Computed values

Q: What does HSE give for neutral antisite Rh on the vanadium sublattice (Rh_V) in AlRh9V2 (P4/mmm) (48 atoms per supercell)?
A: The density of states within about 0.4 eV of the Fermi energy is 0.550 states/eV per atom.

Q: What does BLYP give for Cu3Sr2O5 (Cmmm)?
A: The density of states within about 0.4 eV of the Fermi energy is 0.269 states/eV per atom.

Task: estimate the r²SCAN+SOC result for a Cd-for-In substitution (Cd_In) (site 2 of 2) in In3Pt12Zr (P4/mmm) (1 out of 6).
Answer: density of states within about 0.4 eV of the Fermi energy 0.599 states/eV per atom

Q: What does rMS-RPBEl give for a P-for-C substitution (P_C) in AuNb4SiC2 (P-6m2) (1 out of 8)?
A: The density of states within about 0.4 eV of the Fermi energy is 0.488 states/eV per atom.

Q: What does HISS give for neutral antisite Mg on the Pd sublattice (Mg_Pd) (site 2 of 4) in Pd9Zr2Mg (P4/mmm) (24 atoms per supercell)?
A: The density of states within about 0.4 eV of the Fermi energy is 0.149 states/eV per atom.

Q: What does GGA-PBEsol give for MnNi5Se8 (I-4m2)?
A: The density of states within about 0.4 eV of the Fermi energy is 0.620 states/eV per atom, the near-E_F spin polarization is -13.73 % and the max. atomic spin moment m_s is 1.567 Bohr magnetons.

Task: estimate the DFT-LDA result for a Bi-for-Sb substitution (Bi_Sb) in ordered ScAs0.5Sb0.5 (P63/mmc) (1 out of 8) (remark: doubtful).
Answer: density of states within about 0.4 eV of the Fermi energy 0.285 states/eV per atom

Task: estimate the optB86b-vdW result for Co7Rh4Ru3 (P3m1).
Answer: density of states within about 0.4 eV of the Fermi energy 1.198 states/eV per atom, near-E_F spin polarization -13.91 % and max. atomic spin moment m_s 1.711 Bohr magnetons